First-principles data

With r2SCAN with HSE06 band edges, we obtain for the F self-interstitial in Al$_7$Sr$_6$O$_{16}$F in I$\bar{4}$2d (at the chemical potential limit most favorable to the defect) (remark: further charges may be stable) a defect formation energy at mid-gap of 0.58 eV.
Calculations on the H self-interstitial in Sr$_2$B$_5$O$_9$(OH)·H$_2$O in P1 (at the chemical potential limit most favorable to the defect) with r2SCAN with HSE06 band edges yield a defect formation energy at mid-gap of 1.27 eV.
Calculations on La incorporated on the Ba sublattice in CuYBaTe$_2$Se in Cmcm (at the chemical potential limit most favorable to the defect) with r2SCAN+rVV10 with HSE06 band edges yield a defect formation energy at mid-gap of 0.46 eV.
With r2SCAN with HSE06 band edges, we obtain for N incorporated on the O sublattice in NbCoO$_4$ in C2/m (4i, frac. coords. 0.26 0 0.64, atomic μ fixed by the host's decomposition phases) a defect formation energy at mid-gap of 3.84 eV.
Calculations on Er incorporated on the Ga sublattice in ordered GaSb$_{0.5}$P$_{0.5}$ in I$\bar{4}$2d (at the chemical potential limit most favorable to the defect) with r2SCAN with HSE06 band edges yield a defect formation energy at mid-gap of 2.23 eV.
Calculations on a Ga-site vacancy in GaY$_3$S$_6$ in Cmc2$_1$ (at the chemical potential limit most favorable to the defect) with r2SCAN with HSE06 band edges yield a defect formation energy at mid-gap of 1.97 eV.
Calculations on La incorporated on the Th sublattice in ThCl$_4$ in I4$_1$/amd (at the chemical potential limit most favorable to the defect) with r2SCAN+rVV10 with HSE06 band edges (remark: further charges may be stable) yield a defect formation energy at mid-gap of 0.16 eV.
With r2SCAN+rVV10 with HSE06 band edges, we obtain for Cd on Hg's site in MgHgCd2S4 in I-42m (in the growth that favours it most) a defect formation energy at mid-gap of -0.10 eV.